Calculated properties

cleavage of the Ta–O bond by aqueous Cl⁻ in the TaO(OH)2-OTaO(OH)2 cluster model of Ta2O5, 3 further explicit waters, etchant at 1 mol/L, an alternative to the lowest path found, a path on which the metal first binds the new group / ωB97M-V/SMD//B3LYP-D4 (remark: this method missed its lab check; the metal has fewer neighbors than in many solids, so may react far more easily than its film; the metal may hold too few waters; ωB97M-V's barriers on metals are below measured ones; forms with a further bridge, which can be much lower, were left out) / free energy of activation ΔG_act (25 °C, max. rise from reactants or any prior minimum) 65.9 kJ/mol
hydroxylated anatase TiO2(001), with 4.7 terminal OH per nm², recoil ejection of O from the surface, kick along the outward normal to the O atom, which has 2 O-Ti bonds to the surface and lies 1.62 Å below the highest atom, 1.28 nm² cell at 0 K / r2SCAN molecular dynamics (remark: not checked against measurements) / estimated outward kinetic energy E_k retained by the oxygen atom after ejection by a recoil of 10.4 eV 0.35 eV / estimated outward kinetic energy E_k retained by the oxygen atom after ejection by a recoil of 12.66 eV 2.94 eV
gas-phase dissociation NbCl4(OSiMe3) → NbCl3(OSiMe3) + Cl / B2GP-PLYP-D3(BJ)//ωB97X-D3(BJ) (remark: not checked against measurements) / BDE at 0 K 3.31 eV
SiO2(101) (α-cristobalite, 4.9 single silanols/nm²), band of the Si-O stretch of OH bonded to Si (the higher in wavenumber of 2 such; one mode per cell) at the reacting site after the step O-Ru(C5H5)(CO)2* + H2O → O-Ru(OH)(CO)2* + CpH (earlier: RuCpEt(CO)2 binds at O-H and loses Et as C2H6), 1.6 nm² cell / rev-vdW-DF2 (remark: the product may have lower forms) / avg. bond length (stretching bonds) 1.625 Å
gaseous Si(iBu)F3, name: trifluoro(isobutyl)silane / binary-encounter-Bethe (BEB) theory on G0W0 levels//ωB97X-D3(BJ) (remark: not checked against measurements) / incident electron energy at maximum ionization cross section 88 eV
amorphous In-Ga-Zn oxide (In:Ga:Zn = 2:3:1), O atom (bonded to 2 Ga and 1 Zn; 3.45 Å from the defect) at interstitial H (charge +1; as a hydroxyl; nearest metals Ga at 2.6 Å, In at 2.7 Å, In at 2.7 Å, Zn at 3.2 Å and Ga at 3.2 Å) / r²SCAN (remark: such values missed their lab check; a learned potential made the glass; includes a lasting rearrangement of the glass) / electric quadrupole coupling constant C_Q of the O-17 nucleus 5.74 MHz / electric field gradient asymmetry parameter 0.60
Si-for-Al substitution at a threefold Al bonded to three N, close to the interface between Si3N4 and the polar faces of Al0.25Ga0.75N, 0.7 Å into the Al0.25Ga0.75N from interface 1, the metal face, (0001), of Al0.25Ga0.75N against Si3N4 / TASK (remark: one site in one model; the defect moves or rebonds away from this site; the same calculation in HSE06 missed its lab check) / Fermi level position above the Al0.25Ga0.75N VBM where the stable charge state changes between +2 and +1 1.76 eV
hexagonal La2O3, v_O-Si_La associate, charge +1, at a 4-fold site of O, C1 but nearly Cs symmetry, local vibrational mode: the 2nd highest of 3 / RPBE at r2SCAN's lattice (remark: its lab check passed, but had no case like this) / harmonic wavenumber 662 cm⁻¹
C54-TiSi2(111) surface step SiH2I2(a) → SiH2I(a) + I(a) (Si-terminated, 10.3 CH3/nm² preadsorbed), 1.36 nm² cell / rev-vdW-DF2 (remark: this method missed its lab check on clean surfaces' barriers; the surface itself rearranges; the layer rearranges into a lower form than its reference; the layer has a lower arrangement that the search missed; counts from the reactant's rearranged layer; may include a further rebuilding of the surface; the barrier may be too low, as DFT didn't follow the whole path) / transition-state energy relative to the adsorbed reactant 1.75 eV
monoclinic HfO2, Li_i-Lu_Hf associate, charge +1, spin 1/2, about C1 symmetry, nucleus: O with 3 Hf at 2.05 to 2.15 Å, 2.7 Å from the atom with the most spin / PBEsol on HSE06 geometries / ¹⁷O A_iso -4.34 MHz / uniaxial hyperfine constant b of the oxygen-17 nucleus (A∥ = a + 2b) -9.93 MHz / ¹⁷O nuclear quadrupole coupling e²Qq/h 0.77 MHz / site spin magnetisation (Voronoi-cell integration) 0.063 electrons
bare TiN(100), Zr atom (in C9H24N3Zr; bonded to 3 N, and to N of the surface) of the adsorbed product of the step Zr(NEtMe)4 → Zr(NEtMe)3* + NEtMe*, coverage 0.86 per nm² / RPBE ΔSCF on r2SCAN+rVV10 geometries (remark: its lab check passed, but had no case like this; its calibration, in a metal, may not carry over; the product may have lower forms; less sure for a transition metal in a compound) / binding energy of the Zr 3d5/2 photoemission line (zero at the Fermi level, calibrated using one measured line) 180.04 eV
reaction Ni(CO)* → Ni* + CO* on Si-terminated NiSi2(111) precovered with 15.6 Ni per nm², 1.15 nm² cell / rev-vdW-DF2 (remark: this method missed its lab check on clean surfaces' barriers; the clean surface's value is doubtful) / transition-state energy relative to that on the clean surface, both referenced to the gas phase 0.08 eV
zinc-blende GaP, v_P-Zn_Ga associate, charge +1, spin 1/2, about C3v symmetry, nucleus: Ga with 4 P at 2.36 to 2.39 Å, 3.68 Å from the atom with the most spin, mean of 6 alike / PBEsol on HSE06 geometries (remark: this charge is never the stable one; the isotropic part lacks core polarization) / A_iso(⁶⁹Ga) 32.2 MHz / anisotropic part (A∥ − a_iso)/2 of the ⁶⁹Ga hyperfine interaction 1.67 MHz
InAlP2 in P-4m2, O on P's site / G₀W₀@r2SCAN + r2SCAN relaxation energies (remark: not converged with the cell's size; not checked against measurements) / (+1/−1) CTL above the VBM 1.13 eV
acetic acid adsorbed on hydroxylated α-Al2O3(1-102), with 4.1 terminal OH and 4.1 bridging OH per nm², coverage 0.82 per nm², intact / rev-vdW-DF2//r2SCAN+rVV10 (remark: not checked against measurements; a bond of the surface opens) / adsorption energy E_ads (negative = exothermic) -1.77 eV
a single Zn adatom at a close-packed step of Cu(100) / transition-state theory on PBEsol with r2SCAN+rVV10's prefactor (remark: the same calculation in r2SCAN+rVV10 missed its lab check on barriers; the prefactor is assumed, and may be tenfold off) / exchange-mediated step-descent rate per path, 25 °C 130 s⁻¹ / exchange-mediated step-descent rate per path, 100 °C 16000 s⁻¹ / exchange-mediated step-descent rate per path, 250 °C 4.2e+06 s⁻¹ / exchange-mediated step-descent rate per path, 400 °C 9e+07 s⁻¹
tetragonal TiAl3 in #139, Rh_Al defect, the lowest of the inequivalent sites / RPBE on r2SCAN geometries (remark: not checked against measurements) / dissolution energy of Rh with elemental bulk Rh and Al as reference states -0.29 eV
zinc-blende GaAs in F-43m, Be on Ga's site next to a vacancy of Ga, net spin 3 μB at charge -1 and 2 μB at charge -2, in a metastable form at charge -1 / HSE06 (remark: the spin is unsure; the pair isn't bound at some charges; such energies were too low in their lab check) / photon energy of vertical emission on electron capture at charge -1, if radiative 0.79 eV / vertical photoionization energy for electron emission from charge state -2 1.14 eV / vertical PL energy, valence band hole captured by the defect at q = -2 0.21 eV / vertical valence-band-to-defect transition energy, initial charge -1 0.55 eV
the aqueous equilibrium [Ce(H2PO4)2(H2O)6]⁺ ⇌ [Ce(HPO4)(H2PO4)(H2O)4] + 2 H2O + H⁺, ligand, in any protonation state: phosphate / ωB97M-V/SMD//B3LYP-D4 with no outer waters and a literature proton hydration energy (remark: this method missed its lab check; the method's mean absolute error on like measurements is 4.1 log units) / pKa (25 °C) 2.5 / standard Gibbs energy of reaction (Δ_rG°) at 25 °C 14.2 kJ/mol
amorphous mixed oxide of indium, gallium and zinc in the atomic proportions 3:2:1, O atom (neighbours Ga at 1.88 Å (which has 5 O), Zn at 1.98 Å (4 O), In at 2.12 Å (6 O), Ga at 2.22 Å (5 O)), defect-free, quenched sample 4, 1 eV broadening, energy scale calibrated to ZnO's measured peak / r2SCAN with a full core hole (remark: such values missed their lab check; a learned potential made the glass) / O K-edge absorption onset at a cross section of 0.25 Mb 532.49 eV / intensity-weighted mean energy of the O K-edge absorption (528–548 eV) 538.99 eV / energy position of peak 1 of 2 in the O K-edge X-ray absorption near-edge structure 534.4 eV / E_peak (O K-edge XAS, 2nd of 2 peaks) 538.7 eV
Ni(Me-amd)2 adsorbed on Al/Ni-terminated NiAl(110) precovered with 2.4 Me-amd per nm², 1.64 nm² cell, Me-amd: N,N'-dimethylacetamidinate / rev-vdW-DF2 (remark: an adsorbed state may be short-lived) / C–C bond length in the adsorbate 1.51 Å
rhombohedral ZnInGaO4 in #160, Ca_Ga defect, ordered model, charge -1, no free-carrier scattering, 1e20 defects/cm³, 300 K, relaxation-time approximation / PBEsol (partly with r2SCAN force constants) + T-matrix and Boltzmann transport (remark: the same calculation in r2SCAN missed its lab check on dopants that give free carriers; the defect's scattering is probably a little low; the real, disordered material conducts heat much less well) / MFP at the 50% point of the phonon thermal conductivity accumulation function 200 nm
gas-phase reaction W(SiMe3)F5 → WF5 + SiMe3 / a collision-limit estimate on ωB97M-V//PBE0-D3(BJ) (remark: not checked against measurements) / log10 k_∞ (s⁻¹), upper bound, 200 °C -1.2
3-atom manganese cluster on the (0001) surface of titanium, lowest form found, unreacted with the surface / PBEsol (remark: the same calculation in r2SCAN+rVV10 missed its lab check; includes a change of the slab's own moment; rests on an intact structure that is metastable against reacting with the surface; the program warned about an electronic state; the slab's magnetism may be an artefact; its magnetic state differs between methods) / E_b/n relative to isolated adatoms (positive = attractive) 0.27 eV / binding energy of one atom to the rest of the adsorbed cluster, relative to an isolated adatom (positive if bound) 0.60 eV
the reaction Mo((CH3)3CN)2(N(CH3)2)2* → Mo((CH3)3CN)(N(CH3)2)2* + (CH3)3CN* on Mo(321) precovered with 16.2 B per nm², 1.67 nm² cell / RPBE//rev-vdW-DF2 (remark: the barrier may be far too high, as the path may not begin at the reactant's lowest pose; the surface itself rearranges; only an estimate, as no saddle converged; the clean surface's value is doubtful) / transition-state energy relative to that on the clean surface, both referenced to the gas phase 0.51 eV
isolated Ru adatom at the A step of stepped Re(0001) (square microfacet) / RPBE (remark: the same calculation in r2SCAN+rVV10 missed its lab check on barriers) / E_d on the upper terrace (hop mechanism) 0.581 eV / hop barrier for an adatom attached at the step's foot, moving along the step 1.147 eV / hopping barrier for interlayer transport down the step, measured from the upper-edge site 1.015 eV / Schwoebel barrier for hopping over the step edge (descent saddle less terrace saddle) 0.255 eV / interlayer diffusion barrier by the exchange (push-out) mechanism, from the upper step edge 0.873 eV / Schwoebel barrier for exchange at the step edge (descent saddle less terrace saddle) 0.113 eV
reaction HfH(Cp)* → Hf(Cp)* + H* on Hf/N-terminated HfN(100) / harmonic transition-state theory on r2SCAN+rVV10//rev-vdW-DF2 (remark: the same calculation in rev-vdW-DF2 missed its lab check on barriers) / log10 k_f(200 °C) in s⁻¹ 1.0 / log10 k_f(300 °C) in s⁻¹ 3.2 / log10 k_f(400 °C) in s⁻¹ 4.8 / 300 °C reverse rate constant per site at unit coverages, log10(k/s⁻¹) 9.0
wurtzite GaN with 33.3% Gd on the cation sublattice, (0001) film at 0% biaxial strain, one quasi-random Ga32Gd16N48 cell, uniform polarization reversal through the layered hexagonal structure / r2SCAN+rVV10 / switched charge density along c divided by two (P_s) 107.7 μC/cm² / average relative displacement of anions and cations on polarization reversal 1.205 Å / path-averaged dynamical charge of the anion -3.00 e
the reaction SiCl2N(CH3)2* → SiClN(CH3)2* + Cl* on Mo/Si-terminated tetragonal MoSi2(110) / r2SCAN+rVV10//rev-vdW-DF2 (remark: the same calculation in rev-vdW-DF2 missed its lab check; no saddle was found on the path) / proposed-path barrier height above the adsorbed initial state 0.27 eV
amorphous GaZnO_x (Ga/Zn = 2/1), O atom (bonded to 1 Ga and 2 Zn; 3.21 Å from the defect) at interstitial H (charge -1; as a hydroxyl; nearest metals Ga at 2.5 Å, Zn at 2.5 Å, Ga at 2.5 Å, Ga at 2.7 Å and Ga at 2.8 Å) / r²SCAN (remark: such values missed their lab check; a learned potential made the glass; metals trap two of the electrons) / electric quadrupole coupling constant C_Q of the O-17 nucleus 5.29 MHz / electric field gradient asymmetry parameter 0.66
aqueous cleavage of the Si-Si bond of Si(OSiH3)2(SiH3)-SiH3 (a cluster model of silicon under its native oxide) by F⁻, 3 further explicit waters, etchant at 1 mol/L, associative path / PBE0-D3(BJ)/SMD//B3LYP-D4 (remark: this method missed its lab check; B3LYP-D4 and ωB97M-V disagree, so the saddle may be misplaced) / free energy of activation ΔG_act (25 °C, max. rise from reactants or any prior minimum) 70.7 kJ/mol / decadic logarithm of the Eyring–Polanyi rate per bond in s⁻¹ at 25 °C with etchant at 1 mol dm⁻³ 0.4
rhombohedral Bi2Te3 in #166, Si_i defect / DD-RSH-CAM / d_NN(Si–Te) at q = +4 2.51 Å / d_NN(Si–Te) at q = +2 2.56 Å